Computed values

SiH2(CH3)2(ads) → SiH(CH3)2(ads) + H(ads) on the W(110) surface was studied in r2SCAN+rVV10//rev-vdW-DF2 (remark: the same calculation in rev-vdW-DF2 missed its lab check; it probably has a faster way to split), where its activation barrier from the adsorbed reactant equals 0.04 eV and its energy of the transition state relative to the gas-phase reactant equals -2.69 eV.

Vanadium (V, which isn't a vacancy) on Al's site in rhombohedral LaAlO3 [R-3c] (net spin 2 μB at charge 0 and 3 μB at charge -1) was studied in r2SCAN + one-dimensional multiphonon theory with HSE06 coupling (remark: the carrier changes its orbital on the way; from an extrapolated curve; such values missed their lab check badly, and real capture can be far faster), where its direct multiphonon capture cross-section at 300 K (electron capture at charge 0) equals 1.5e-16 cm².

Within HSE06, a substitutional nickel atom (Ni_C) in diamond (carbon) (charge 0, spin 1, about C3v symmetry, nucleus: C with 4 C at 1.53 to 1.55 Å, 3.85 Å from the atom with the most spin, mean of 3 alike) is found to have a principal ¹³C hyperfine value (smallest in size) of 6.49 MHz, a principal ¹³C hyperfine value (middle in size) of 6.60 MHz, a principal ¹³C hyperfine value (largest in size) of 10.1 MHz and a core-polarization part of the isotropic ¹³C hyperfine coupling of -1.01 MHz.

Within HISS, scandium replacing hafnium next to an oxygen vacancy (Sc_Hf–V_O) in ordered Hf0.5Zr0.5O2 [Pc, No. 7] (O site, 2 Hf + 2 Zr neighbours at a mean 2.19 Å, net moment 0 μB at charge -1 and 1 μB at charge -2) (remark: the pair isn't bound at some charges; such values missed their lab check) is found to have a vertical photoionization energy (electron release from charge -2) of 1.32 eV.

the gas-phase ion-pair formation e⁻ + Zr(NHtBu)(OMe)3 → Zr(OMe)3⁻ + NHtBu⁺ (rearranged) + e⁻ was studied in ωB97M-V//ωB97X-D3(BJ) (remark: not checked against measurements), where its thermochemical threshold energy at 0 K equals 8.67 eV.

Within ωB97X-D3(BJ), the reactant complex of the gas-phase silylation Hf(N(CH3)2)3Cp + SiH4 → Hf(N(CH3)2)2(SiH3)Cp + HN(CH3)2 (singlet state) is found to have a H-N distance (bond that the reaction forms) of 2.74 Å and a H-N Mayer bond order (bond that the reaction forms) of 0.00.

Within LAK ΔSCF on r2SCAN geometries, an O atom (of a hydroxyl; neighbours In at 2.23 Å (which has 5 O), In at 2.24 Å (6 O), In at 2.27 Å (6 O); H at 0.987 Å; 0.99 Å from the defect) at two interstitial H from a split H2 (charge 0; as one H on metal and a hydroxyl; the metals nearest to either H are In at 1.8 Å, In at 2.6 Å, In at 2.6 Å, In at 2.6 Å and In at 2.7 Å) in amorphous In-Ga-Zn-O (In:Ga:Zn = 4:1:1) (remark: a learned potential made the glass) is found to have a core-level O 1s binding-energy shift (relative to its element's mean in the defect-free film) of 1.97 eV.

Within r2SCAN+rVV10, the reaction O-BCl2* + N2H4 → O-BCl(NHNH2)* + HCl (co-reactant's ligand exchange; following O-H* + BCl3 → O-BCl2* + HCl; the grafted B is bonded to one O of the surface) on (101) face of α-cristobalite (SiO2) bearing 4.9 single silanols (≡Si–OH) per square nanometre (1.63 nm² supercell) (remark: this method missed its lab check on barriers; the saddle covers only part of the step) is found to have an activation barrier (from the adsorbed state) of 0.89 eV, a transition-state energy (relative to the separated reactants) of -0.88 eV and an overall barrier (largest rise from any state to a later one, desorption included) of 1.43 eV.

An ordered monolayer of the phosphonic acid C4H11O3P (R-PO(OH)2 → RPO3H* + H*, R = butyl, H* on a surface anion) on unmodified MgO (100) surface was studied in rev-vdW-DF2 (remark: this kind of calculation missed its lab check; at one density or more, protons moved, so the layer isn't quite the equation's product; at one density or more, the molecules pull a cation off the surface, and may etch it), where its packing density with the lowest energy per molecule (out of 3.25, 3.79 and 4.55) equals 4.55 molecules/nm².

Within PBE0-D3(BJ)//ωB97X-D3(BJ), the gas-phase dissociative ionization e⁻ + Ir(iPr-amd)(C2H4) → Ir(C2H4) + iPr-amd⁺ (rearranged) + 2 e⁻ (iPr-amd: N,N'-diisopropylacetamidinato) (remark: not checked against measurements) is found to have a thermochemical threshold energy at 0 K of 9.31 eV.

Within HSE06 on r2SCAN geometries, GaAlAs2 (P-4m2) containing 1.4×10²¹ Si atoms/cm³ in place of 12.5% of the Ga atoms (ordered alloy supercell, periodic charge-neutral doping, pristine r2SCAN lattice constants, SOC not included) (remark: this method missed its lab check) is found to have an optical effective mass along c (undoped host with as many electrons in rigid bands) of 0.390 m_e and an optical effective mass perpendicular to c (undoped host with as many electrons in rigid bands) of 0.341 m_e.

OH⁻ attack on an AlCl2(H2O)-AsH2 cluster representing AlAs with Al–As bond rupture in aqueous medium (1 M etchant, +3 explicit H2O, hydrolytic cleavage) was studied in r2SCAN-D4/SMD//B3LYP-D4 (remark: this method missed its lab check; the metal has fewer neighbors than in many solids, so may react far more easily than its film; the metal may hold too few waters; ωB97M-V's barriers on metals are below measured ones), where its Gibbs energy barrier at 25 °C (largest rise from the reactants or any minimum reached first) equals 34.8 kJ/mol and its log10 of the Eyring rate per bond in s⁻¹ (25 °C, 1 mol/L of etchant) equals 6.7.